First-principles data

[r²SCAN+rVV10] hydroxylated bixbyite In₂O₃(111), OH_br density = 3.4 nm⁻² (br = bridging), reaction O-H* + O-ZnEt* → (O)2Zn* + C2H6 (later ligand exchange; following O-H* + ZnEt2 → O-ZnEt* + C2H6; the grafted Zn is bonded to one O and one OH of the surface), surface supercell of 1.78 nm² (remark: not checked against measurements): reaction energy to separated products at the most favorable site found = 1.24 eV
[RPBE//rev-vdW-DF2] the reaction Al(C2H5)2(Cp)* → Al(C2H5)(Cp)* + C2H5* on Al/Ni-terminated NiAl(110) (remark: this method puts whole depositions too far uphill): ΔE_rxn (species adsorbed separately) = -0.27 eV
[rev-vdW-DF2//r²SCAN+rVV10] clean TiN(100), etch step *Ti + *NH2 + HCl(g) → *Ti-Cl + NH3(g) (HCl turning NH2 into NH3; once the site has reacted with 2 HCl), cell area 1.16 nm² (remark: not checked against measurements): reaction energy from the separated reactants to the separated products = -1.08 eV, overall reaction energy at the most favorable site found, separated reactants to separated products = -1.34 eV, ΔE from separated reactants to adsorbed products, prior to desorption = -2.40 eV
[optB88-vdW//rev-vdW-DF2] the reaction CH3NH* → CH2NH* + H* on Ru(0001) (remark: not checked against measurements): ΔE_rxn (species adsorbed separately) = -0.16 eV
[r²SCAN+rVV10] amorphous Si2N2O with 1.7 NH2, 3.4 OH and 3.4 NH per nm², etch step (*NH)(*O)SiF2 + HF(g) + HF(g) → (*O)SiF3···*NH2 + HF(g) (HF adding across the Si-N back bond, with a second HF as the proton's relay; once the site has reacted with 1 HF), at the Si that starts bonded to F at 1.58, F at 1.60, O at 1.62 and N at 1.68 Å, 1.18 nm² cell (remark: not checked against measurements; its edge-sharing tetrahedra may be unusually reactive; one patch of a glass that a learned potential made; one site of one small amorphous model; the surface is metastable, as it has a lower form): reaction energy from separated reactants to separated products = -0.41 eV, reaction energy before product desorption (relative to isolated reactants) = -1.07 eV, desorption energy of the gas-phase product = 0.66 eV
[ωB97M-V//r²SCAN+rVV10] methyl-functionalized amorphous SiO₂ (model of SiOCH) with 2.8 Si-CH₃/nm² and 1.4 OH/nm², reaction OH* + Hthd → thd* + H2O (Hthd = 2,2,6,6-tetramethyl-3,5-heptanedione (enol)), supercell area of 1.45 nm² (remark: not checked against measurements; one patch of a glass that a learned potential made; the slab may have a lower form): reaction energy from the separated reactants to the separated products = -0.27 eV
[rev-vdW-DF2//r²SCAN+rVV10] amorphous HfO₂ with 6.7 OH/nm², reaction O-H* + MoCl5 → O-MoCl4* + HCl at a full inhibitor layer of acetic acid (bound by AcOH + OH* → C2H3O2* + H2O; 6.7 per nm²), less one molecule per cell,, supercell area of 1.19 nm² (remark: not checked against measurements; a surface atom is drawn up, over an unknown barrier; one patch of a glass that a learned potential made; other bonds change too): reaction energy from the separated reactants to the adsorbed products = -1.32 eV, reaction energy from the separated reactants to the separated products = -0.91 eV
[rev-vdW-DF2//r²SCAN+rVV10] chlorine-covered rutile TiO₂(110) with 2.6 on-top and 2.6 bridge-site Cl atoms per nm², etch step *TiCl + *O + HF(g) + HF(g) → *TiCl-F + *O-H + HF(g) (HF splitting its H-F bond over TiCl and O, with a second HF as the proton's relay), cell area 1.15 nm² (remark: not checked against measurements; includes the strain of a crowded layer; other bonds change too; sensitive to the slab's thickness; the product isn't quite the equation's): reaction energy from the separated reactants to the separated products = -1.04 eV, ΔE from separated reactants to adsorbed products, prior to desorption = -1.63 eV, desorption energy (E_des) of the gas-phase product = 0.59 eV
[optB88-vdW//rev-vdW-DF2] CH₃C(CH₂)NC(CH₃)NCCH₃* -> CH₃CNC(CH₃)NC(CH₂)CH₂* + H* on δ-Ni₂Si(100) with Ni termination, in the b < a < c setting (remark: not checked against measurements): ΔE_rxn (species adsorbed separately) = 0.41 eV
[optB88-vdW//rev-vdW-DF2] hydrogen transfer from CH₃CH₂CHC* to the Sc/Si-terminated ScSi(010) surface (c < a < b axis convention) to give CH₃CHCHC* and H* (remark: not checked against measurements; the program warned about an electronic state): ΔE_rxn (species adsorbed separately) = -0.07 eV
[RPBE//rev-vdW-DF2] the reaction CoCp(CO)2* → CoCp(CO)* + CO* on Co(0001) (remark: this method puts whole depositions too far uphill): ΔE_rxn (species adsorbed separately) = -0.56 eV
[optB88-vdW//rev-vdW-DF2] elementary step MoO₂(CH₃)Cl* + * → MoO₂Cl* + CH₃* on Mo(110) (remark: this method puts whole depositions too far uphill): ΔE_rxn (species adsorbed separately) = -0.41 eV